First-principles data

RPBE run on H2 on clean W(110), molecularly adsorbed at 0.88 per nm² (remark: partly dissociated, with a bond stretched by over 18%; at best metastable, as a reacted form is lower in r2SCAN+rVV10) finished: min. d(H–W), adsorbate H to surface W = 1.89 Å